Computed values

At the CCSD(T)//ωB97X-D3(BJ) level, gaseous AlCl3 (name: aluminium trichloride) (remark: not checked against measurements) shows a vertical first electron affinity of 0.12 eV, an adiabatic electron affinity (AEA) of 1.33 eV and a vertical detachment energy of the anion of 2.59 eV.
At the B2GP-PLYP-D3(BJ)//ωB97X-D3(BJ) level, gaseous GeF2I2 (name: difluorodiiodogermane) (remark: not checked against measurements; probably a little low, as the bonds to iodine come out too short) shows a vertical first electron affinity of 1.02 eV and a vertical detachment energy of the anion of 3.28 eV.
At the r²SCAN-D4//ωB97X-D3(BJ) level, gaseous AlBr2I (name: dibromoiodoaluminium) (remark: not checked against measurements) shows a vertical first electron affinity of 0.37 eV, an adiabatic electron affinity (AEA) of 1.74 eV and a vertical detachment energy of the anion of 2.75 eV.
At the ωB97M-V//ωB97X-D3(BJ) level, gaseous Mo(CO)(PF3) (name: carbonyl(trifluorophosphine)molybdenum) (remark: not checked against measurements; a ground state's spin is unsure; spin-contaminated) shows a vertical first electron affinity of 1.12 eV.